{"compound": "Y2AsO2", "space_group": "I4/mmm, #139", "method": "r2SCAN", "density ρ [g/cc]": 5.198, "⟨dNN⟩ [Å]": 2.437, "lattice constant a [Å]": 3.774, "c [Å]": 12.77, "avg. NN distance at the As site (20 neighbors) [Å]": 3.585}
{"compound": "SrPb3Te4", "space_group": "Cmmm, #65", "method": "r2SCAN", "density ρ [g/cc]": 7.083, "⟨dNN⟩ [Å]": 3.282, "lattice constant a [Å]": 9.322, "b-axis lattice constant [Å]": 13.18, "c [Å]": 4.655, "avg. NN distance at the Te site (6 neighbors) [Å]": 3.294}
{"compound": "La2AgCu3", "space_group": "Pmm2, #25", "method": "r2SCAN", "density ρ [g/cc]": 7.336, "⟨dNN⟩ [Å]": 2.711, "lattice constant a [Å]": 3.847, "b-axis lattice constant [Å]": 4.384, "c [Å]": 7.735, "avg. NN distance at the Ag site (3 neighbors) [Å]": 2.624}
{"compound": "SnGe", "space_group": "P63mc, #186", "method": "r2SCAN", "density ρ [g/cc]": 5.527, "⟨dNN⟩ [Å]": 2.649, "average distance from Ge to its 4 nearest neighbors [Å]": 2.653, "average distance from Sn to its 4 nearest neighbors [Å]": 2.653}
{"compound": "Zr2Co2FeNi", "space_group": "C2/m", "method": "r2SCAN", "density ρ [g/cc]": 8.085, "⟨dNN⟩ [Å]": 2.569, "lattice constant a [Å]": 8.339, "b-axis lattice constant [Å]": 4.905, "c [Å]": 4.986, "cell angle beta (conventional cell) [degrees]": 123.3}
{"compound": "CrAsS4", "space_group": "C2/m, #12", "method": "r2SCAN+rVV10", "density ρ [g/cc]": 3.668, "⟨dNN⟩ [Å]": 2.371, "lattice constant a [Å]": 11.61, "b-axis lattice constant [Å]": 3.386, "c [Å]": 5.963, "cell angle beta (conventional cell) [degrees]": 99.77}
{"compound": "Al3BN2Sb2", "space_group": "Cm", "method": "r2SCAN", "density ρ [g/cc]": 4.720, "⟨dNN⟩ [Å]": 1.930, "lattice constant a [Å]": 13.20, "b-axis lattice constant [Å]": 3.403, "c [Å]": 6.324, "cell angle beta (conventional cell) [degrees]": 115.8}
{"compound": "HgSnAs2", "space_group": "I-42d, #122", "method": "PBEsol", "density ρ [g/cc]": 6.925, "⟨dNN⟩ [Å]": 2.634, "lattice constant a [Å]": 6.110, "c [Å]": 12.05, "avg. NN distance at the Hg site (4 neighbors) [Å]": 2.634}